Calculated properties

Task: estimate the AM05 result for MgAg2SnTe4 (I-4) (+2.4% uniaxial strain along [100]).
Answer: theoretical E_g^dir 0.284 eV

Task: estimate the HSE result for CaWO4 (I41/a).
Answer: theoretical E_g^dir 5.827 eV

Q: What does M05 give for MgCd₂S₃ (P3̄m1)?
A: The theoretical E_g^dir is 3.486 eV.

Task: estimate the PBEsol+D3 result for BaSr₂Ca₂O₅ (C2/m).
Answer: theoretical E_g^dir 2.958 eV

Task: estimate the HSE06+D3 result for CaAgSeI (R3̄m).
Answer: theoretical E_g^dir 2.551 eV

Task: estimate the HSE12s result for ScY₂AlO₆ (C2/m).
Answer: theoretical E_g^dir 6.155 eV

Q: What does r²SCAN give for Cu₂HgSiSTe₂Se (Cm) (+3.6% shear deformation between [001] and [010])?
A: The theoretical E_g^dir is 0.376 eV.

Task: estimate the DFT-LDA result for PbZn₃SSe₃ (Cm).
Answer: theoretical E_g^dir 1.512 eV

Q: What does HSE give for MgTiSe₃ (R3̄)?
A: The theoretical E_g^dir is 1.495 eV.

Q: What does HSE give for YGaAlAs3 (C2221)?
A: The theoretical E_g^dir is 1.935 eV and the m_h* (harmonic average over directions) is 1.169 m_e.

Task: estimate the HSE result for Cu₃TaS₄ (P4̄3m).
Answer: theoretical E_g^dir 2.104 eV

Task: estimate the RS-DDH result for cubic AlAs (-1.5% [110] uniaxial strain).
Answer: theoretical E_g^dir 2.762 eV
When unstrained AlAs (zincblende, F-43m) is measured, the smallest direct gap is 3.02 eV (300 K).

Q: What does HSE give for In₃SbS₃ (Cm)?
A: The theoretical E_g^dir is 0.724 eV.

Task: estimate the SCAN0 result for LiVTe₂ (P6₃/mmc).
Answer: theoretical E_g^dir 1.505 eV

Q: What does r²SCAN give for Ag₂CdSnS₄ (I4̄2m)?
A: The theoretical E_g^dir is 0.634 eV.

Task: estimate the GGA-PBEsol result for MgGeP₂O₈ (C2/m) (+2% uniaxial deformation along [001], cell otherwise fixed).
Answer: theoretical E_g^dir 3.524 eV